Computed values

| Compound | Symmetry | Case | Functional | Remark | v_F (Fermi-surface average) [×10⁵ m/s] |
|---|---|---|---|---|---|
| Ca2Pt2Cd | Immm | relaxed using the r2SCAN functional, a the shortest axis and c the longest | LAK | - | 7.73 |
| TiRuGe | Ima2 | geometry optimized at the r²SCAN level, axis convention c < a < b | r2SCAN + spin-orbit coupling | - | 2.50 |
| half-Heusler MgCuBi | F-43m | r2SCAN structure | HSE06 hybrid DFT | - | 8.45 |
| Zr3As2 | Pnma | r2SCAN structure, axes b < c < a | HSE06 hybrid DFT | - | 3.33 |
| La3Nb2N6 | I4/mmm | structure optimized with r2SCAN | LAK | - | 6.07 |
| body-centered cubic Na | - | structure optimized with r2SCAN | HSE06 hybrid DFT | - | 11.7 |
| TiNiSi-type YPdAl | - | geometry optimized at the r²SCAN level, axis convention b < a < c | LAK | - | 5.04 |
| B2 LaMg | Pm-3m | r2SCAN structure | HSE06 hybrid DFT | - | 4.64 |
| NbPt3 | Pmmn | r2SCAN structure, axes a < c < b | r2SCAN + spin-orbit coupling | - | 3.82 |
| Sc3SnC | Pm-3m | r2SCAN structure | HSE06 hybrid DFT | - | 4.32 |
| MgAlSi | Pnma | r2SCAN structure, axes b < a < c | HSE06 hybrid DFT | - | 10.6 |
| Zr2Si | I4/mcm | structure optimized with r2SCAN | LAK | - | 5.08 |
| Sc4NCl6 | Pbam | geometry optimized at the r²SCAN level, axis convention c < a < b | DFT (PBEsol) | - | 2.83 |
| SrNiGe | Pnma | geometry optimized at the r²SCAN level, axis convention b < a < c | DFT (PBEsol) | - | 3.30 |
| MgNi2P | Pnma | r2SCAN-relaxed structure, c < b < a | r2SCAN meta-GGA | - | 3.24 |
| HfGa2 | I41/amd | structure optimized with r2SCAN | r2SCAN meta-GGA | - | 6.55 |
| YPd2Sn | Fm-3m | r2SCAN structure | HSE06 hybrid DFT | the lattice has imaginary phonons at 295 K in one or more functionals | 7.05 |
| Rh3InPbS2 | R-3m | structure optimized with r2SCAN | r2SCAN + spin-orbit coupling | - | 3.69 |
| LuCu5 | F-43m | structure optimized with r2SCAN | r2SCAN + spin-orbit coupling | - | 4.21 |
| Cr3Si-type V3As | - | structure optimized with r2SCAN | LAK | - | 2.68 |
| Pd5InSe | P4/mmm | r2SCAN structure | HSE06 hybrid DFT | - | 5.34 |
| HfRh3B | Pm-3m | r2SCAN structure | LAK | its Fermi surface is small, so slight doping could change this greatly; it has a gap, or nearly one, in some functional, so may be no metal | 2.90 |
| Pt5CdAs | P4/mmm | structure optimized with r2SCAN | LAK | - | 6.59 |
| Y3AlC3 | Pmma | r2SCAN structure, axes b < a < c | DFT (PBEsol) | without dispersion, so weakly bound layers or chains may lie too far apart | 4.89 |
| Li2CuSn2 | I41/amd | structure optimized with r2SCAN | HSE06 hybrid DFT | - | 9.80 |
| 1T-TiSe2 | - | structure optimized with r2SCAN | DFT (PBEsol) | without dispersion, so weakly bound layers or chains may lie too far apart; it has a gap, or nearly one, in some functional, so may be no metal; the lattice has imaginary phonons at 295 K in one or more functionals | 4.35 |
| Y3Os | Pnma | r2SCAN structure, axes c < a < b | HSE06 hybrid DFT | - | 2.91 |
| fluorite-type AuGa2 | - | structure optimized with r2SCAN | r2SCAN + spin-orbit coupling | - | 12.1 |
| KHgAs | P63/mmc | r2SCAN structure | DFT (PBEsol) | without dispersion, so weakly bound layers or chains may lie too far apart; its Fermi surface is small, so slight doping could change this greatly; it has a gap, or nearly one, in some functional, so may be no metal | 4.21 |
| Zr5Ir3 | P63/mcm | structure optimized with r2SCAN | r2SCAN meta-GGA | - | 2.89 |
| La2C2Cl | C2/c | r2SCAN structure, axes b < c < a | LAK | - | 6.82 |
| Cu2Cd Laves phase | P63/mmc | structure optimized with r2SCAN | DFT (PBEsol) | - | 9.04 |